Computed values

MnPtZn [Imm2]
functional: r²SCAN
bulk modulus: 152 GPa

La3Pt8Sn [R3m]
functional: r²SCAN
resistivity times mean free path along worst axis: 28.4 ×10⁻¹⁶ Ω m²